Calculated properties

Compound & System & Functional & Remark & ΔEB(O 1s, initial state) with respect to the pristine-film O average [eV] & Initial-state O 1s core-level shift (CLS) from the same atom's binding energy in the pristine structure [eV] \\
\hline
a-InGaZnO4 (low density, 4.75 g/cc) & O atom (of a hydroxyl; neighbours Zn at 1.91 Å (which has 3 O), Ga at 1.95 Å (4 O); H at 0.972 Å; 0.97 Å from the defect) at interstitial H (charge +1; as a hydroxyl; nearest metals Zn at 2.4 Å, Ga at 2.5 Å, Zn at 2.7 Å, Zn at 3.3 Å and Zn at 3.3 Å) & r2SCAN & not checked against measurements; a learned potential made the glass; includes a lasting rearrangement of the glass; without the cell's charged background, about 0.2 eV higher per unit of positive charge; with the core hole its sign may differ & 1.19 & 1.30 \\